{"compound": "amorphous InGaZnO4", "system": "O atom (bonded to 2 In, 1 Ga and 1 Zn; to 1 In, 1 Ga and 1 Zn without the defect; 3.64 Å from the defect) at an O vacancy holding one H (charge -1; as H on metal; the missing O was bonded to 1 In, 1 Ga and 2 Zn; nearest metals Ga at 1.7 Å, Zn at 2.0 Å, Zn at 2.4 Å, In at 3.1 Å and Ga at 3.2 Å)", "method": "r2SCAN", "remark": "not checked against measurements; a learned potential made the glass; it may ionize in a larger cell; metals trap two of the electrons, and in HSE06 such forms are almost never as stable as charge +1; without the cell's charged background, about 0.2 eV higher per unit of positive charge; with the core hole its sign may differ", "initial-state O 1s core-level shift (CLS) from the mean O binding energy in the defect-free film [eV]": -0.32, "initial-state ΔBE(O 1s) vs. the same atom without the defect [eV]": 0.41}